Task: estimate the optB88-vdW//r2SCAN+rVV10 result for the reaction O-H* + MoO2Br2 → O-MoO2Br* + HBr at a full inhibitor layer of bis(dimethylamino)dimethylsilane (bound by SiMe2(NMe2)2 + H* → SiC4H12N* + C2H7N; 1.8 per nm²), less one molecule per cell, on amorphous Al2O3 with 7.2 OH/nm² (1.11 nm² periodic slab model) (remark: not checked against measurements; one patch of a glass that a learned potential made; the slab has a lower form).
Answer: ΔE_TS (vs. separated reactants) -0.80 eV, E_TS − E_IS, with the adsorbed state as initial state (IS) 0.68 eV, change in transition-state energy on inhibition, inhibited minus uninhibited, most favourable site on each surface 0.15 eV, reaction energy before product desorption, relative to the separated reactants -1.31 eV and ΔE, separated reactants → separated products -0.88 eV

Q: What does r2SCAN+rVV10 give for the reaction Si-O + H2 → Si-H + H-O of one molecule with one Si-O bond in organosilicate glass (SiCOH) with 25% of its bridges as Si-CH2-Si (Si32C16O48H32 model) (single typical site: bond length 1.63 Å, Si under attack with 4 O neighbors, departing O with 2 Si neighbors and a bond angle of 144°) (remark: barely checked against measurements; the glass is a bond-switching model; probably about 0.2 eV too low, to judge by coupled cluster on molecules)?
A: The transition-state energy relative to the gas-phase molecule and pristine glass is 2.86 eV and the ΔE‡ relative to the molecule's lowest minimum beside the bond is 2.96 eV.

Task: estimate the r2SCAN+rVV10 result for the reaction InMe3 → InMe2* + Me* (InMe3 = trimethylindium) at a full inhibitor layer of butanethiol (bound by BuSH → C4H9S* + ½ H2; 5.9 per nm²), less one molecule per cell, on clean Mo(110) (1.54 nm² periodic slab model) (remark: not checked against measurements; the inhibitors move aside, over an unknown barrier; the top may be a constrained point on the way into the layer).
Answer: ΔE_TS (vs. separated reactants) 0.28 eV

Task: estimate the optB88-vdW//r2SCAN+rVV10 result for the reaction O-H* + HfCl4 → O-HfCl3* + HCl at a full inhibitor layer of 3-hexyne (bound by hexyne + H* → C6H11*; 2.5 per nm²), less one molecule per cell, on amorphous HfO2 with 6.7 OH/nm² (1.19 nm² periodic slab model) (remark: not checked against measurements; one patch of a glass that a learned potential made).
Answer: ΔE_TS (vs. separated reactants) -1.36 eV, E_TS − E_IS, with the adsorbed state as initial state (IS) 0.36 eV, change in transition-state energy on inhibition, inhibited minus uninhibited, most favourable site on each surface 0.13 eV, reaction energy before product desorption, relative to the separated reactants -1.88 eV and ΔE, separated reactants → separated products -1.29 eV

Task: estimate the rev-vdW-DF2//r2SCAN+rVV10 result for the reaction Ru(tmm)(CO)3 → Ru(tmm)(CO)2* + CO* (Ru(tmm)(CO)3 = tricarbonyl(trimethylenemethane)ruthenium) at a full inhibitor layer of ethanethiol (bound by EtSH → C2H5S* + ½ H2; 5.0 per nm²), less one molecule per cell, on bare TiN(100) (1.78 nm² cell) (remark: not checked against measurements; a higher saddle may lie on the way; from a constrained structure, not a true saddle).
Answer: ΔE_TS (vs. separated reactants) 1.44 eV, E_TS − E_IS, with the adsorbed state as initial state (IS) 2.28 eV and change in transition-state energy on inhibition, inhibited minus uninhibited, most favourable site on each surface 1.74 eV

Task: estimate the rev-vdW-DF2//r2SCAN+rVV10 result for the reaction [C6H6N]* + Ru(dmbd)(CO)3 → [C6H6N]Ru(dmbd)(CO)2* + CO (Ru(dmbd)(CO)3 = tricarbonyl(2,3-dimethylbutadiene)ruthenium) at a full inhibitor layer of aniline (bound by aniline → C6H6N* + ½ H2; 1.9 per nm²) on clean Ru(0001) (1.57 nm² periodic slab model) (remark: not checked against measurements; from a constrained structure, not a true saddle).
Answer: ΔE_TS (vs. separated reactants) -0.11 eV and E_TS − E_IS, with the adsorbed state as initial state (IS) 0.60 eV

Q: What does optB88-vdW//r2SCAN+rVV10 give for the reaction O-H* + Hf(OiPr)4 → O-Hf(OiPr)3* + iPrOH (Hf(OiPr)4 = tetraisopropoxohafnium) on Cu2O(100) with 5.6 bridging OH per nm² (a model of copper's native oxide) (1.43 nm² cell) (remark: r2SCAN+rVV10 missed its lab check on barriers; crowded by its periodic images)?
A: The ΔE_TS (vs. separated reactants) is -1.66 eV.

Q: What does rev-vdW-DF2//r2SCAN+rVV10 give for the reaction O-[C5H15N2Si]* + HfCl4 → O-HfCl3* + [C5H15N2Si]Cl at a full inhibitor layer of tris(dimethylamino)(methyl)silane (bound by SiMe(NMe2)3 + H* → SiC5H15N2* + C2H7N; 1.4 per nm²), less one molecule per cell, on amorphous SiO2 with 4.1 OH/nm² (1.45 nm² periodic slab model) (remark: not checked against measurements; one patch of a glass that a learned potential made; the slab has a lower form)?
A: The ΔE_TS (vs. separated reactants) is 0.55 eV, the E_TS − E_IS, with the adsorbed state as initial state (IS) is 1.74 eV, the reaction energy before product desorption, relative to the separated reactants is -0.33 eV and the ΔE, separated reactants → separated products is 0.53 eV.

Task: estimate the HSE06-D3(BJ)//r2SCAN+rVV10 result for the reaction O-H* + MoO2Cl2 → O-MoO2Cl* + HCl (first ligand exchange) on hydroxylated anatase TiO2(001) (4.7 terminal OH nm⁻²) (1.28 nm² simulation cell) (remark: r2SCAN+rVV10 missed its lab check on barriers).
Answer: relative energy of the transition state (zero = separated reactants) -0.53 eV and barrier for the back reaction of the adsorbed products 0.33 eV

Q: What does HSE06-D3(BJ)//r2SCAN+rVV10 give for the reaction Mo(CO)6 → MoC6O6(NH2)* (in which the surface's Si-N bond parts, with what it took from the surface in brackets) at a full inhibitor layer of hexafluoroacetylacetone (enol) (bound by Hhfac + NH2* → C5HO2F6* + NH3; 1.7 per nm²), less one molecule per cell, on amorphous Si3N4 with 4.3×10¹⁴ cm⁻² NH2 and 4.3×10¹⁴ cm⁻² NH (1.16 nm² periodic slab model) (remark: not checked against measurements; its edge-sharing tetrahedra may be unusually reactive; one patch of a glass that a learned potential made; the slab has a lower form)?
A: The ΔE_TS (vs. separated reactants) is 0.70 eV, the E_TS − E_IS, with the adsorbed state as initial state (IS) is 1.43 eV, the change in transition-state energy on inhibition, inhibited minus uninhibited, most favourable site on each surface is -0.18 eV and the reaction energy before product desorption, relative to the separated reactants is -0.68 eV.

Task: estimate the r2SCAN+rVV10 result for the reaction [C4H10N]* + HfCp(NMe2)3 → NMe2* + [C4H10N]Hf(C5H5)(NMe2)2 (HfCp(NMe2)3 = (cyclopentadienyl)tris(dimethylamido)hafnium) at a full inhibitor layer of butylamine (bound by BuNH2 → C4H10N* + ½ H2; 6.1 per nm²) on clean Cu(111) (1.48 nm² periodic slab model) (remark: not checked against measurements; a surface atom is drawn up, over an unknown barrier; an inhibitor lifts off the surface, over an unknown barrier; from a constrained structure, not a true saddle).
Answer: ΔE_TS (vs. separated reactants) 2.76 eV and E_TS − E_IS, with the adsorbed state as initial state (IS) 3.24 eV

Q: What does rev-vdW-DF2//r2SCAN+rVV10 give for the reaction O-H* + Hf(NMe2)4 → O-Hf(NMe2)3* + HNMe2 (Hf(NMe2)4 = tetrakis(dimethylamido)hafnium) at a full inhibitor layer of ethanol (bound by EtOH + OH* → C2H5O* + H2O; 3.4 per nm²) on model native oxide of Mo: a-MoO3, 4.1 OH nm⁻² (1.46 nm² periodic slab model) (remark: not checked against measurements; from a constrained structure, not a true saddle; may be too low, as electrons probably enter the slab's coarsely sampled conduction band; one patch of a glass that a learned potential made)?
A: The ΔE_TS (vs. separated reactants) is -0.75 eV and the E_TS − E_IS, with the adsorbed state as initial state (IS) is 0.57 eV.